Simulation summary

Ta3Co2Cu (space group P-3m1)
functional: PET-OMat-S (machine-learned potential)
isotropic shear modulus μ (Hill approximation): 35.25 GPa
modulus of elasticity (Hill average): 99.53 GPa
elastic tensor component C11: 272.6 GPa
elastic tensor component C12: 161.8 GPa
elastic tensor component C13: 131.1 GPa
elastic tensor component C33: 299.5 GPa

Au2 Lu1 O6 Sc1 (space group P2/m, No. 10)
functional: PBEsol
isotropic shear modulus μ (Hill approximation): 46.49 GPa
modulus of elasticity (Hill average): 126.3 GPa
Poisson's ratio from the Hill-averaged bulk and shear moduli: 0.358
longitudinal sound speed in the polycrystalline material: 4.877 km/s
transverse wave speed c_T in a polycrystalline solid: 2.291 km/s

InSc2Hf (space group P4/mmm)
functional: PET-MAD-S 1.6 (machine-learned potential)
remark: doubtful: it relaxed to a cell whose proportions differ from the given one's by over 8%
isotropic shear modulus μ (Hill approximation): 39.12 GPa
modulus of elasticity (Hill average): 97.28 GPa
elastic tensor component C11: 121.1 GPa
elastic tensor component C12: 13.08 GPa
elastic tensor component C13: 53.29 GPa
elastic tensor component C33: 87.65 GPa

Cu2Ge3O8 (space group C2/m)
functional: PBEsol
remark: not the ground state
isotropic shear modulus μ (Hill approximation): 72.54 GPa
modulus of elasticity (Hill average): 187.5 GPa
maximum phonon frequency at Γ (simulation cell): 701.0 1/cm
Poisson's ratio from the Hill-averaged bulk and shear moduli: 0.293
longitudinal sound speed in the polycrystalline material: 6.516 km/s
transverse wave speed c_T in a polycrystalline solid: 3.527 km/s

C5 Si2 Ta2 Ti1 (space group P3m1, No. 156)
functional: PET-OMAD-S (machine-learned potential)
isotropic shear modulus μ (Hill approximation): 82.69 GPa
modulus of elasticity (Hill average): 217.6 GPa
elastic tensor component C11: 329.2 GPa
elastic tensor component C12: 117.4 GPa
elastic tensor component C13: 127.9 GPa
elastic tensor component C33: 372.8 GPa

Cd1 Pb1 S4 Sr2 (space group P2/m, No. 10)
functional: PET-OMAD-S (machine-learned potential)
isotropic shear modulus μ (Hill approximation): 26.24 GPa
modulus of elasticity (Hill average): 68.41 GPa
Poisson's ratio from the Hill-averaged bulk and shear moduli: 0.304
longitudinal sound speed in the polycrystalline material: 4.217 km/s
transverse wave speed c_T in a polycrystalline solid: 2.239 km/s
Θ_D (elastic): 255.7 K

delafossite AgAlO2 (space group R-3m)
functional: PBEsol
isotropic shear modulus μ (Hill approximation): 64.44 GPa
modulus of elasticity (Hill average): 171.8 GPa
elastic tensor component C11: 303.7 GPa
elastic tensor component C12: 86.19 GPa
elastic tensor component C13: 73.48 GPa
elastic tensor component C33: 499.0 GPa

CaTeF6 (space group Fm-3m)
functional: SevenNet-0 (machine-learned potential)
isotropic shear modulus μ (Hill approximation): 19.78 GPa
modulus of elasticity (Hill average): 53.25 GPa
elastic tensor component C11: 137.1 GPa
elastic tensor component C12: 18.04 GPa
elastic tensor component C44: 7.36 GPa
Poisson's ratio from the Hill-averaged bulk and shear moduli: 0.346

NbTiGe (space group I4/mmm)
functional: SevenNet-l3i5 (machine-learned potential)
isotropic shear modulus μ (Hill approximation): 55.95 GPa
modulus of elasticity (Hill average): 151.5 GPa
elastic tensor component C11: 199.6 GPa
elastic tensor component C12: 151.3 GPa
elastic tensor component C13: 153.1 GPa
elastic tensor component C33: 260.4 GPa

Rb2 S4 Sn1 Th1 (space group P2/m, No. 10)
functional: PET-MAD-S 1.6 (machine-learned potential)
isotropic shear modulus μ (Hill approximation): 24.10 GPa
modulus of elasticity (Hill average): 59.48 GPa
Poisson's ratio from the Hill-averaged bulk and shear moduli: 0.234
longitudinal sound speed in the polycrystalline material: 3.907 km/s
transverse wave speed c_T in a polycrystalline solid: 2.302 km/s
Θ_D (elastic): 245.4 K

As4 In5 P1 (space group Imm2, No. 44)
functional: GFN1-xTB (tight binding)
isotropic shear modulus μ (Hill approximation): 15.76 GPa
modulus of elasticity (Hill average): 43.17 GPa
maximum phonon frequency at Γ (simulation cell): 330.6 1/cm
Poisson's ratio from the Hill-averaged bulk and shear moduli: 0.370
empirically predicted hardness H_V: 2.380 GPa
longitudinal sound speed in the polycrystalline material: 3.751 km/s

As5 Ga4 In2 Sb1 (space group P3m1, No. 156)
functional: PET-MAD-S 1.6 (machine-learned potential)
isotropic shear modulus μ (Hill approximation): 31.19 GPa
modulus of elasticity (Hill average): 79.16 GPa
elastic tensor component C11: 99.38 GPa
elastic tensor component C12: 38.53 GPa
elastic tensor component C13: 27.43 GPa
elastic tensor component C33: 129.7 GPa